DFT results

Task: estimate the DFT (r2SCAN) result for an O atom (bonded to 2 In, 1 Ga and 1 Zn; 3.03 Å from the defect) at an O vacancy holding two H (charge 0; as two H on metals; the missing O was bonded to 1 In and 2 Ga; nearest metals Ga at 2.0 Å, Ga at 2.0 Å, In at 2.4 Å, Zn at 2.9 Å and Zn at 3.0 Å) in amorphous InGaZnO$_{4}$ (remark: such values missed their lab check; a learned potential made the glass).
Answer: ¹⁷O C_Q 4.60 MHz and electric field gradient asymmetry parameter 0.19

Task: estimate the DFT (r2SCAN) result for an O atom (bonded to 1 In, 1 Ga and 1 Zn; 3.31 Å from the defect) at interstitial H (charge -1; as a hydroxyl; nearest metals Ga at 2.4 Å, Zn at 2.5 Å, Zn at 2.5 Å, Zn at 2.7 Å and Ga at 2.7 Å) in In-Ga-Zn oxide (amorphous, 1:3:2 metal atomic ratio) (remark: such values missed their lab check; a learned potential made the glass; metals trap two of the electrons, and in HSE06 such forms are almost never as stable as charge +1; includes a lasting rearrangement of the glass).
Answer: ¹⁷O C_Q 4.85 MHz and electric field gradient asymmetry parameter 0.29

Q: What does HSE06 on r²SCAN geometries give for an O atom (bonded to 1 In and 3 Zn at 2.01 to 2.17 Å) in amorphous In-Zn-O with In:Zn = 1:2 (defect-free, quenched sample 1) (remark: such values missed their lab check; a learned potential made the glass)?
A: The ¹⁷O C_Q is 3.77 MHz.

Q: What does LAK on r²SCAN geometries give for an O atom (bonded to 1 In and 2 Ga; 2.64 Å from the defect) at interstitial H (charge -1; as a hydroxyl; nearest metals Ga at 2.5 Å, Ga at 2.6 Å, In at 2.7 Å, In at 2.7 Å and In at 2.8 Å) in In-Ga-Zn oxide (amorphous, 2:1:1 metal atomic ratio) (remark: such values missed their lab check; a learned potential made the glass; metals trap two of the electrons, and in HSE06 such forms are almost never as stable as charge +1; includes a lasting rearrangement of the glass)?
A: The ¹⁷O C_Q is 4.24 MHz.

Q: What does LAK on r²SCAN geometries give for an O atom (bonded to 1 In and 2 Ga at 1.84 to 2.15 Å) in In-Ga-Zn oxide (amorphous, 1:1:2 metal atomic ratio) (defect-free, quenched sample 6) (remark: such values missed their lab check; a learned potential made the glass)?
A: The ¹⁷O C_Q is -3.83 MHz.

Task: estimate the HSE06 on r²SCAN geometries result for an O atom (bonded to 2 In and 1 Ga; 3.29 Å from the defect) at an O vacancy (charge +2; the missing O was bonded to 1 In, 1 Ga and 2 Zn; nearest metals Zn at 2.6 Å, Zn at 2.9 Å, Ga at 3.1 Å, In at 3.1 Å and In at 3.4 Å) in In-Ga-Zn oxide (amorphous, 3:1:2 metal atomic ratio) (remark: such values missed their lab check; a learned potential made the glass; includes a lasting rearrangement of the glass).
Answer: ¹⁷O C_Q 5.13 MHz

Q: What does LAK on r²SCAN geometries give for an O atom (bonded to 1 In, 1 Ga and 1 Zn at 1.85 to 2.09 Å) in In-Ga-Zn oxide (amorphous, 1:3:6 metal atomic ratio) (defect-free, quenched sample 1) (remark: such values missed their lab check; a learned potential made the glass)?
A: The ¹⁷O C_Q is 3.95 MHz.

Q: What does LAK on r²SCAN geometries give for an O atom (bonded to 1 Ga and 3 Zn; 3.74 Å from the defect) at interstitial H (charge -1; as a hydroxyl; nearest metals Zn at 2.4 Å, Zn at 2.5 Å, In at 2.5 Å, Zn at 2.5 Å and In at 2.9 Å) in amorphous In-Ga-Zn oxide (In:Ga:Zn = 5:1:6) (remark: such values missed their lab check; a learned potential made the glass; metals trap two of the electrons, and in HSE06 such forms are almost never as stable as charge +1; includes a lasting rearrangement of the glass)?
A: The ¹⁷O C_Q is -2.90 MHz.

Task: estimate the LAK on r²SCAN geometries result for an O atom (bonded to 2 In and 1 Zn; 3.45 Å from the defect) at an O vacancy (charge +2; the missing O was bonded to 3 In and 1 Zn; nearest metals In at 2.1 Å, Zn at 2.1 Å, In at 2.3 Å, In at 2.7 Å and In at 3.3 Å) in amorphous In-Ga-Zn oxide (In:Ga:Zn = 2:1:2) (remark: such values missed their lab check; a learned potential made the glass).
Answer: ¹⁷O C_Q 4.67 MHz

Q: What does HSE06 on r²SCAN geometries give for an O atom (bonded to 2 In and 1 Ga; 3.16 Å from the defect) at an O vacancy holding one H (charge +1; as H on metal; the missing O was bonded to 1 In and 2 Ga; nearest metals Ga at 2.1 Å, Ga at 2.5 Å, In at 3.1 Å, Ga at 3.2 Å and Ga at 3.6 Å) in amorphous In-Ga oxide (In:Ga = 2:1) (remark: such values missed their lab check; a learned potential made the glass)?
A: The ¹⁷O C_Q is 5.07 MHz.

Q: What does LAK on r²SCAN geometries give for an O atom (bonded to 2 In and 1 Ga at 1.89 to 2.12 Å) in In-Ga-Zn oxide (amorphous, 2:2:1 metal atomic ratio) (defect-free, quenched sample 5) (remark: such values missed their lab check; a learned potential made the glass)?
A: The ¹⁷O C_Q is 4.42 MHz.

Q: What does HSE06 on r²SCAN geometries give for an O atom (bonded to 1 Ga and 3 Zn; 3.17 Å from the defect) at interstitial H (charge -1; as H on metal; nearest metals Zn at 1.7 Å, In at 2.0 Å, Zn at 2.4 Å, Zn at 3.1 Å and Ga at 3.3 Å) in In-Ga-Zn oxide (amorphous, 1:1:4 metal atomic ratio) (remark: such values missed their lab check; a learned potential made the glass; usually not the lowest form at this charge)?
A: The ¹⁷O C_Q is 2.44 MHz.

Q: What does LAK on r²SCAN geometries give for an O atom (bonded to 3 Ga; 3.54 Å from the defect) at interstitial H (charge -1; as H on metal; nearest metals Ga at 1.6 Å, Ga at 1.7 Å, Ga at 2.5 Å, Ga at 2.6 Å and Ga at 3.2 Å) in amorphous Ga2O3 (remark: such values missed their lab check; a learned potential made the glass; usually not the lowest form at this charge)?
A: The ¹⁷O C_Q is 4.98 MHz.